{"formula": "NiCp(NO) adsorbed on Al/Ni-terminated NiAl(110) precovered with 22.4 Ni per nm²", "case": "supercell area of 0.94 nm²", "xc": "optB88-vdW//rev-vdW-DF2", "remark": "the same calculation in rev-vdW-DF2 missed its lab check on clean surfaces; the surface itself rearranges; the layer rearranges into a higher form than its reference, and a lower one may exist; an adsorbed state may be short-lived", "binding energy to the surface (negative if bound) [eV]": -3.74}
{"formula": "SiH₄ on Si-terminated TaSi₂(101̄2) with a preadsorbed CH₃O density of 7.9 × 10¹⁴ cm⁻²", "case": "supercell area of 1.53 nm²", "xc": "rev-vdW-DF2", "remark": "this method missed its lab check on clean surfaces; the surface itself rearranges; the layer rearranges into a lower form than its reference; an adsorbed state may be short-lived; it may split as it lands; the layer has a lower arrangement that the search missed; the search may have missed a lower arrangement of the layer; may include a further rebuilding of the surface; the clean surface was searched harder than the layer; it binds differently on the clean surface", "E_ads − E_ads(clean surface), positive if weaker [eV]": 0.61}